Simulation summary

Crystal, Case, Method, Remark, ¹⁷O quadrupole coupling constant (C_Q) [MHz], Quadrupolar asymmetry parameter ηQ
low-density a-InGaZnO4 model with ρ = 5.24 g·cm⁻³, "O atom (bonded to 2 In and 2 Zn; 3.73 Å from the defect) at interstitial H (charge -1; as a hydroxyl; nearest metals In at 2.6 Å, In at 2.6 Å, Ga at 2.7 Å, Ga at 2.8 Å and In at 2.8 Å)", r²SCAN, "such values missed their lab check; a learned potential made the glass; metals trap two of the electrons, and in HSE06 such forms are almost never as stable as charge +1; the sign means little, as η is near 1", 3.28, 0.92